The point defect Gd_In in bixbyite indium sesquioxide (Ia3̄) (C2-symmetric In site, neutral) was studied in HSE06, where its on-site force constant of Gd along the softest direction equals 14.7 eV/Å², its on-site IFC of Gd (intermediate axis) equals 17.8 eV/Å² and its largest eigenvalue of the on-site force-constant matrix of Gd equals 19.3 eV/Å².